First-principles data

HSE06 hybrid DFT run on V_O with added F near the a-HfO2/a-InGa3Zn2O8 interface, depth in a-InGa3Zn2O8 = 0.7 Å, relative to interface 2 (remark: one site in one model; a lower structure may be missing; not checked against measurements) finished: F dissociation energy to interstitial F 5.4 Å into a-InGa3Zn2O8, EF at the VBM of a-InGa3Zn2O8 = -1.64 eV, F binding energy relative to interstitial F 5.4 Å into a-InGa3Zn2O8, positive if bound, EF at midgap of a-InGa3Zn2O8 = 1.22 eV, binding energy versus interstitial F 5.4 Å into amorphous InGa3Zn2O8, positive if bound, n-type limit with EF at the a-InGa3Zn2O8 CBM = 1.76 eV